Simulation summary

Formula, Space group, Case, Method, Remark, Result
4H-silicon carbide, P63mc, "fluorine interstitial defect next to a silicon-on-carbon antisite, C(h) site, total magnetization 1 μ_B (q = 0) and 0 μ_B (q = -1)", HISS, "one charge is never the lowest (negative U); from an extrapolated curve; such barriers missed their lab check, and real ones can be far lower", classical hole capture barrier at charge -1 from the configuration coordinate diagram 0.34 eV
"dried amorphous SiO2, with strained, exposed Si and 1.4 free OH per nm²", -, "reaction O-H* + Si2Cl6 → O-Si(SiCl3)Cl2* + HCl (first ligand exchange; SiCl3 = trichlorosilyl), A_cell = 1.45 nm²", r2SCAN+rVV10, not checked against measurements; one patch of a glass that a learned potential made, reaction energy from separated reactants to separated products -0.76 eV; reaction energy from isolated reactants to adsorbed products (before desorption) -0.55 eV
pristine Ta-terminated θ-TaN (0001) surface, -, "ordered monolayer of the thiol C10H5F17S (R-SH → RS* + ½ H2, R = 1H,1H,2H,2H-perfluorodecyl), molecules packed at 3.84 per nm², 2 to a cell", optB88-vdW on rev-vdW-DF2 geometries, "not checked against measurements; the uncoated surface has a lower, rebuilt form", "average reaction energy per adsorbate (uncoated surface and gas as reference, negative = favourable) -4.05 eV"
Cu(CF3C(O)CC(CF3)O)(cod) adsorbed on Al/Cu-terminated η2-CuAl(001) (axes b < c < a), -, "cod: 1,5-cyclooctadiene", r2SCAN+rVV10//rev-vdW-DF2, "the same calculation in rev-vdW-DF2 missed its lab check; some starts fell apart, so it may be short-lived", "energy of formation from Cu(s), CH4(g), H2O(g), HF(g) and H2(g) 17.31 eV"
wurtzite AlN, P63mc, "Pt on Al's site, charge +2, spin 1/2, about Cs symmetry, nucleus: Al with 4 N at 1.86 to 1.90 Å, 3.23 Å from the atom with the most spin, mean of 2 alike", r2SCAN on HSE06 geometries, -, quadrupole coupling constant C_Q(²⁷Al) 5.51 MHz; Voronoi spin population of the atom 0.011 electrons
clean monoclinic ZrO2(-111) slab, -, "N atom (bonded to 2 C and Sn, and to Zr of the surface; one of 2 alike) of intact adsorbed Sn(NMe2)4, θ = 0.75 nm⁻²", r2SCAN ΔSCF on r2SCAN+rVV10 geometries, not checked against measurements, nitrogen 1s binding energy minus that of nitrogen bonded to 2 carbon atoms and one tin atom in gaseous Sn(NMe2)4 -0.41 eV; initial-state N 1s binding-energy shift vs. N bound to 2 C and Sn in gas-phase TDMASn 0.79 eV; final-state (screening) part of the N 1s shift relative to N bonded to 2 C and Sn in gaseous Sn(NMe2)4 -1.20 eV
added helium atom in amorphous TiN, -, "in one cell, at the most stable site, with nearby atoms N 2.33, N 2.43, Ti 2.43, N 2.47, Ti 2.87, Ti 2.88, Ti 2.89, Ti 3.05 Å away, without zero-point energy", PBEsol on rescaled r2SCAN geometries, not checked against measurements; a learned potential made the glass, "solution energy at the most stable site per atom, from He gas 0.58 eV"
Aurivillius-phase strontium bismuth tantalate, Cmc21, sodium-for-bismuth substitution, DD-RSH-CAM, -, (+3/+1) defect level above the top of the valence band 1.57 eV; (+3/+1) defect level below the bottom of the conduction band 2.87 eV